Simulation summary

| compound | symmetry | system | theory | result |
|---|---|---|---|---|
| NiIrGeSi | Pmc2$_1$ | +2.4% [001] uniaxial strain | MS2 | calculated band-gap energy 0.0 eV |
| SnSi$_6$Ge$_7$ | R3 | - | DFT-PBEsol | cell parameter a 10.53 angstrom; cell parameter along the c axis 9.748 angstrom; density 4.236 g/cc; average nearest-neighbor distance 2.416 angstrom; shortest Ge nearest-neighbour distance 2.395 angstrom; maximum first-shell bond length around germanium 2.611 angstrom |
| WMoIrO9 | P4mm | at 12 GPa | DFT-PBEsol | dilatation ΔV/V -4.651 % |
| La2TiO5 | Pnma | +2% biaxial strain in the (010) plane | DFT (r2SCAN) | strain energy 6.403 meV per atom; ⟨σ$_∥$⟩ (tension positive) 3.484 GPa |
| Pb$_2$BiKO$_6$ | I-42m | - | r²SCAN+rVV10 | electron effective mass m* 2.27 m_e |
| B2 RuTi | Pm-3m | pressure: 6 GPa | DFT-PBE | density of states within about 0.2 eV of the Fermi energy 0.266 states/eV per atom; mean Fermi speed 6.773 10⁵ m/s |
| SnMg$_2$GeO$_6$ | Cm | (100)-plane biaxial strain: +1.6% | MACE-MPA-0 (machine-learned potential) | average volume per atom 12 Å³ per atom |
| PbLaLiP$_2$ | Pmmm | +1.5% [100] uniaxial strain | PET-MAD-S 1.6 (machine-learned potential) | strain energy 1.487 meV per atom; uniaxial stress (+ tensile, − compressive) 1.397 GPa |